Computed values

Task: estimate the SCAN result for B3 AlSb (+1.5% uniaxial strain parallel to [001]).
Answer: strain energy 1.222 meV/atom and tension-positive uniaxial stress 0.941 GPa